Calculated properties

[DFT-r2SCAN] wurtzite-type ZnO with cobalt substituted on 33.3% of the cation sites, stress-free, Zn32Co16O48 SQS supercell, one configuration (remark: not checked against measurements; an electronic state is unsure): unit-cell edge length a = 3.236 angstrom, c-axis lattice parameter = 5.209 angstrom
[r²SCAN with semicore states] non-crystalline In-Ga oxide of metal composition In:Ga = 1:1, O atom (bonded to 2 In and 1 Ga at 1.82 to 2.13 Å), pristine, quenched model 5 (remark: such values missed their lab check; a learned potential made the glass): ¹⁷O quadrupole coupling constant (C_Q) = 4.95 MHz
[DFT-PBEsol] a-SiO2 (4.1 OH/nm²), band of the symmetric C-H stretch of CH3 bonded to N (2 modes per cell) at the reacting site before the step O-H* + (O)2Hf(C5H5)(NMe2)* → (O)3Hf(C5H5)* + HNMe2 (earlier: HfCp(NMe2)3 binds at O-H and loses NMe2 as HNMe2, then the grafted group loses NMe2 as HNMe2 to another O-H), supercell cross-section 1.5 nm² (remark: one small patch, and a learned potential made the glass): average length of the bonds undergoing the stretching vibration = 1.110 angstrom
[DFT-r2SCAN] amorphous In-Zn oxide (In:Zn = 1:2), O atom (bonded to 1 In and 3 Zn; 3.64 Å from the defect) at interstitial H (charge -1; as a hydroxyl; nearest metals Zn at 2.3 Å, In at 2.4 Å, Zn at 2.5 Å, Zn at 2.6 Å and In at 3.1 Å) (remark: not checked against measurements; a learned potential made the glass; it may ionize in a larger cell; metals trap two of the electrons, and in HSE06 such forms are almost never as stable as charge +1; includes a lasting rearrangement of the glass; without the cell's charged background, about 0.2 eV higher per unit of positive charge; with the core hole its sign may differ): initial-state O 1s core-level binding energy shift relative to the O average in the defect-free film = 0.07 eV, initial-state O 1s core-level shift (CLS) from the same atom's binding energy in the pristine structure = 0.24 eV
[ωB97M-V//ωB97X-D3(BJ)] gaseous PtCp2, name: bis(cyclopentadienyl)platinum: C 2p component of the MO emptied upon vertical ionization = 50 %, Pt 5d component of the MO emptied upon vertical ionization = 38 %, Pt 6s component of the MO emptied upon vertical ionization = 10 %, rms radius of the orbital vacated by ionization without geometry relaxation = 2.2 angstrom
[rev-vdW-DF2] 5-atom Rh cluster on the hydroxylated m-HfO2 (-111) surface, with terminal and bridging OH coverages of 2.3 and 2.3 nm⁻², most stable structure located, not reacted with the substrate (remark: the same calculation in r2SCAN+rVV10 missed its lab check; may include a change of the surface itself; rests on an intact structure that is metastable against reacting with the surface): energy cost of splitting off one atom as an isolated adatom = 1.43 eV
[optB88-vdW on rev-vdW-DF2 geometries] Co(0001) (clean surface), ordered monolayer of the phosphonic acid C18H39O3P (R-PO(OH)2 → RPO3* + H2, R = octadecyl), 4.76 molecules/nm², 1 per cell (remark: not checked against measurements): grafting energy per molecule from the vapour onto the ungrafted surface (favourable when negative) = -3.65 eV
[r²SCAN+rVV10] anatase TiO2 (101) (bulk I41/amd, free-standing slab, 6 cation layers), 2×1 cell, bare faces, 1 strontium in place of titanium and 1 oxygen vacancy per 39 Å² cell, dopants in the first cation layer from the surface (remark: not checked against measurements; includes a lasting rearrangement of the host): solution energy (taking up rock-salt SrO and giving off rutile TiO2) = -0.076 eV per Sr, doping-induced change in the vacuum level difference (dopant-side surface minus opposite surface) = -2.02 eV
[r²SCAN+rVV10] OH-terminated amorphous Al2O3 (7.2 OH nm⁻²), surface O atom (bonded to H and 2 Al, and to Hf of the adsorbate; donating an H bond to O; 1.3 Å below the adsorbate-free surface's top heavy atom) beside intact adsorbed Hf(OiPr)4, surface coverage 0.45 nm⁻² (remark: one small patch, and a learned potential made the glass; the surface is metastable, as it has a lower form): O-H bond distance = 1.00 angstrom, O-Al bond length (min) = 1.86 angstrom, longest O-Al bond distance = 1.94 angstrom, O–Hf bond length to the adsorbate = 2.39 angstrom, H···acceptor distance of the hydrogen bond donated to O = 1.73 angstrom
[HSE06 on r²SCAN geometries] non-crystalline In-Zn oxide of metal composition In:Zn = 2:1, O atom (bonded to 4 In and 1 Zn; to 3 In and 1 Zn without the defect; 3.93 Å from the defect) at interstitial H (charge -1; as a hydroxyl; nearest metals In at 2.6 Å, In at 2.8 Å, In at 2.8 Å, In at 2.8 Å and In at 3.2 Å) (remark: such values missed their lab check; a learned potential made the glass; it may ionize in a larger cell; metals trap two of the electrons, and in HSE06 such forms are almost never as stable as charge +1; includes a lasting rearrangement of the glass): ¹⁷O quadrupole coupling constant (C_Q) = 2.17 MHz
[r²SCAN+rVV10] monolayer GaS supported by a polar CuBiP2S6 monolayer, √3×√3 on 1×1 cells, relative rotation 30°, lattice mismatch taken up by the polar layer, on switching its dipole from away from GaS to toward it (remark: not checked against measurements): ΔE/A = -1.11 meV Å⁻², change in electrostatic potential difference (top vacuum minus bottom vacuum) = 0.611 V, CBO change (GaS minus polar layer) = -0.300 eV, change in the average electrostatic potential at the GaS atoms relative to that at the polar-layer atoms = 0.336 V
[DFT-r2SCAN] Si [Fd-3m], interstitial Cr at the Frank partial of vacancy type, Burgers vector 1/3⟨111⟩, line along ⟨110⟩, fault plane (111), core structure: 5/7 ring, with every atom fourfold, one defect per 15.4 Å of line (remark: not checked against measurements): Fermi level above the bulk VBM at which the defect at the core changes between charge states +1 and 0 = 0.33 eV, +1/0 charge-state transition energy in the bulk crystal, away from the dislocation, referenced to the bulk valence band edge = 0.71 eV
[harmonic transition-state theory on optB88-vdW//rev-vdW-DF2] reaction H2* + Cl* → HCl* + H* on Mo(321) precovered with 7.2 Cl per nm², cell cross-section 1.11 nm^2 (remark: the same calculation in rev-vdW-DF2 missed its lab check on clean surfaces' barriers; the barrier may be too high, as the path starts above the reactants' lowest state): log10 of the forward rate constant in s⁻¹ at 200 °C, per site at unit coverages = -4.2, log10 of the forward rate constant in s⁻¹ at 300 °C, per site at unit coverages = -1.2, log10 of the forward rate constant in s⁻¹ at 400 °C, per site at unit coverages = 0.8, log10(k_rev/s⁻¹) at 300 °C, per site at unit coverages = 6.7
[ωB97M-V/C-PCM//B3LYP-D4] aqueous oxidation of the Si-B bond of SiF3-BH3⁻ (a cluster model of boron-doped silicon) by peracetic acid, with 3 extra water molecules treated explicitly, 1 mol L⁻¹ etchant, oxidation via a multistep mechanism (remark: this method missed its lab check): activation free energy at 25 °C (largest rise from the reactants or any earlier minimum) = 125.5 kJ/mol, log10(k_Eyring/s⁻¹) per bond at 25 °C with 1 mol/L etchant = -9.2
[LAK on r²SCAN geometries] non-crystalline In–Ga–Zn oxide with [In]:[Ga]:[Zn] = 1:4:1, In atom (bonded to 6 O; 3.38 Å from the defect) at an O vacancy (charge +2; the missing O was bonded to 3 Ga; nearest metals Ga at 1.6 Å, Ga at 2.3 Å, Ga at 3.0 Å, Ga at 3.2 Å and Ga at 3.3 Å) (remark: such values missed their lab check, which had only other elements; a learned potential made the glass; includes a lasting rearrangement of the glass): ¹¹⁵In NMR quadrupolar coupling parameter C_Q = 191 MHz
[HSE06//r²SCAN+rVV10] initially bare hexagonal La2O3(0001), after adsorbing 11.6 HF per nm², 1.20 nm² cell (remark: a rebuilt layer, which a real surface needn't reach): highest occupied state of the slab's upper half relative to the vacuum level = -6.11 eV, E_LUMO − E_vac for the upper half of the slab = -1.06 eV